Rb₃BrI₂ [P-3m1] by PBEsol -> formation energy -1.7 eV/atom
MgCu₂SnTe₄ [I-42m] by r²SCAN+rVV10 -> formation energy -0.4 eV/atom
ZrCo₄Cu [F-43m] by LDA (remark: doubtful: it includes the strain energy of another functional's geometry) -> formation energy -0.2 eV/atom
Ta2W4Nb [R-3m] by optB88-vdW (remark: doubtful: it includes the strain energy of another functional's geometry) -> formation energy -0.1 eV/atom